1. vacant oxygen site near the boundary between the Al2O3 overlayer and indium-terminated InAs(001), 1.1 Å into the amorphous Al2O3 from interface 2, the lower cation-terminated (001) face of InAs against Al2O3, at a site bonded to 2 Al + 1 In: HSE06 hybrid DFT (remark: one site in one model; shallow levels aren't counted; a lower structure may be missing) stable charge across the gap of InAs 2 e